DFT results

| crystal | symmetry | system | functional | result | experiment |
|---|---|---|---|---|---|
| monoclinic Cu₄AlGaS₆ | Cm | - | r2SCAN | mass per unit volume 4.142 g cm⁻³; ⟨d_NN⟩ 2.258 Å; a 6.467 Å; lattice constant b 11.16 Å; cell parameter along the c axis 6.466 Å; ∠(a, c) of the conventional cell 111.1 deg | - |
| In2GaNSb2 | P-4m2 | - | r2SCAN | mass per unit volume 6.049 g cm⁻³; ⟨d_NN⟩ 2.464 Å; a 4.151 Å; cell parameter along the c axis 17.74 Å; average nearest-neighbor distance at the 4-coordinate N site 2.301 Å | - |
| Au4TeSe5 | I4/m | - | PBEsol | mass per unit volume 10.52 g cm⁻³; a 8.674 Å; cell parameter along the c axis 5.497 Å; average nearest-neighbor distance at the 6-coordinate Au site 2.721 Å | - |
| KAu | P-6m2 | - | HSE06 | mass per unit volume 4.929 g cm⁻³; ⟨d_NN⟩ 3.421 Å; a 4.666 Å; cell parameter along the c axis 4.217 Å; average nearest-neighbor distance at the 6-coordinate K site 3.421 Å | - |
| Sr2P2O2S3 | C2/m | - | HSE06 | mass per unit volume 3.452 g cm⁻³; ⟨d_NN⟩ 2.095 Å; a 12.88 Å; lattice constant b 3.701 Å; cell parameter along the c axis 9.350 Å; ∠(a, c) of the conventional cell 128.0 deg | - |
| cubic ordered Ga₀.₇₅Al₀.₂₅N | P-43m | [001] axis strained uniaxially by +1.6% | r2SCAN | mass per unit volume 5.401 g cm⁻³; ⟨d_NN⟩ 1.917 Å; d_min(N–first shell) 1.895 Å; longest N–neighbour distance in the first coordination sphere 1.955 Å; average transverse strain -0.557 % | - |
| orthorhombic CsRbSrCaAs₂ | Pmm2 | - | r2SCAN | mass per unit volume 3.574 g cm⁻³; ⟨d_NN⟩ 3.227 Å; average distance between each Rb atom and its closest neighbour 3.569 Å; average distance between each Cs atom and its closest neighbour 3.591 Å | - |
| K4Ca2Cd2Bi3Sb | Fmm2 | - | HSE06 | mass per unit volume 4.603 g cm⁻³; ⟨d_NN⟩ 3.299 Å; a 10.10 Å; lattice constant b 10.11 Å; cell parameter along the c axis 17.11 Å; mean interatomic distance between antimony and its 4 nearest neighbouring atoms 3.074 Å | - |
| tetragonal YTiC | P4/nmm | - | r2SCAN | mass per unit volume 4.652 g cm⁻³; ⟨d_NN⟩ 2.133 Å; a 3.565 Å; cell parameter along the c axis 8.357 Å; average nearest-neighbor distance at the 6-coordinate C site 2.446 Å | - |
| monoclinic Mg₂Zn₃CdSe₂Te₄ | C2 | - | r2SCAN | mass per unit volume 4.892 g cm⁻³; ⟨d_NN⟩ 2.610 Å; a 6.157 Å; lattice constant b 18.36 Å; cell parameter along the c axis 6.158 Å; ∠(a, c) of the conventional cell 90.36 deg | - |
| cubic SrPdTe | F-43m | - | r2SCAN | mass per unit volume 6.537 g cm⁻³; ⟨d_NN⟩ 2.983 Å; a 6.888 Å; average nearest-neighbor distance at the 4-coordinate Sr site 2.983 Å | - |
| Ba2ZnAsP | Ima2 | - | HSE06 | mass per unit volume 4.985 g cm⁻³; ⟨d_NN⟩ 2.819 Å; a 6.495 Å; lattice constant b 13.33 Å; cell parameter along the c axis 6.864 Å; mean interatomic distance between arsenic and its 2 nearest neighbouring atoms 2.598 Å | - |
| Cd2B | P-3m1 | - | r2SCAN | mass per unit volume 8.045 g cm⁻³; ⟨d_NN⟩ 2.512 Å; a 3.174 Å; d_avg (Cd site to first-shell neighbours) 2.962 Å | - |
| hexagonal barium fluoride | P6₃/mmc | - | r2SCAN | mass per unit volume 5.773 g cm⁻³; ⟨d_NN⟩ 2.679 Å; a 4.403 Å; cell parameter along the c axis 6.009 Å; min. NN distance for Ba 2.542 Å | BaF2 (cubic, Fm-3m): density 4.893 g/cm³ (298 K) |
| orthorhombic PbZnS₂ | Pmn2₁ | - | r2SCAN | mass per unit volume 5.528 g cm⁻³; ⟨d_NN⟩ 2.416 Å; a 3.942 Å; lattice constant b 10.18 Å; cell parameter along the c axis 5.042 Å; average nearest-neighbor distance at the 4-coordinate Pb site 2.941 Å | - |
| HfScSi | Ima2 | - | r2SCAN | mass per unit volume 7.257 g cm⁻³; ⟨d_NN⟩ 2.744 Å; a 5.232 Å; lattice constant b 6.619 Å; cell parameter along the c axis 6.647 Å; average nearest-neighbor distance at the 15-coordinate Sc site 3.206 Å | - |
| CsCl-type YIn | - | - | r2SCAN | mass per unit volume 6.384 g cm⁻³; ⟨d_NN⟩ 3.253 Å; a 3.756 Å; average nearest-neighbor distance at the 8-coordinate In site 3.253 Å | a = 3.806 Å (CsCl type, 298 K) |
| rhombohedral Ca₂GeI₆ | R-3m | - | r2SCAN+D3(BJ) | mass per unit volume 4.332 g cm⁻³; ⟨d_NN⟩ 3.088 Å; a 4.389 Å; cell parameter along the c axis 63.02 Å; average nearest-neighbor distance at the 6-coordinate Ca site 3.113 Å | - |
| hexagonal Zr₄AlB₇ | P-6m2 | - | r2SCAN | mass per unit volume 5.767 g cm⁻³; ⟨d_NN⟩ 2.084 Å; a 6.586 Å; cell parameter along the c axis 3.585 Å; mean interatomic distance between boron and its 3 nearest neighbouring atoms 1.881 Å; mean interatomic distance between aluminum and its 3 nearest neighbouring atoms 2.050 Å | - |
| trigonal ZrGeS₂Se₂ | P-3m1 | - | rVV10 | mass per unit volume 4.539 g cm⁻³; ⟨d_NN⟩ 2.606 Å; a 3.686 Å; cell parameter along the c axis 12.00 Å; average nearest-neighbor distance at the 6-coordinate Zr site 2.587 Å | - |
| trigonal TaV₂Pd₉ | P-3m1 | - | r2SCAN | mass per unit volume 11.55 g cm⁻³; ⟨d_NN⟩ 2.748 Å; a 5.523 Å; cell parameter along the c axis 6.752 Å; mean interatomic distance between vanadium and its 12 nearest neighbouring atoms 2.763 Å; mean interatomic distance between tantalum and its 12 nearest neighbouring atoms 2.754 Å | - |
| triclinic AgAs₂F₁₂ | P-1 | - | r2SCAN+D3(BJ) | mass per unit volume 4.131 g cm⁻³; ⟨d_NN⟩ 1.766 Å; lattice constant b 5.217 Å; cell parameter along the c axis 8.353 Å; mean interatomic distance between arsenic and its 6 nearest neighbouring atoms 1.751 Å | - |
| trigonal MgCd₂HgSe₄ | P3m1 | - | r2SCAN | mass per unit volume 5.595 g cm⁻³; ⟨d_NN⟩ 2.631 Å; a 4.320 Å; cell parameter along the c axis 14.06 Å; average nearest-neighbor distance at the 4-coordinate Se site 2.643 Å | - |
| orthorhombic W₂AuPd₃ | Pmm2 | - | r2SCAN | mass per unit volume 16.07 g cm⁻³; ⟨d_NN⟩ 2.704 Å; a 2.769 Å; lattice constant b 3.999 Å; cell parameter along the c axis 8.245 Å; average nearest-neighbor distance at the 12-coordinate Au site 2.803 Å | - |